We ran r2SCAN+rVV10 on K₂AlTaS₅ [P-1] and found that its theoretical density is 3.18 g/cc and its cohesive energy of the solid is 4.57 eV per atom.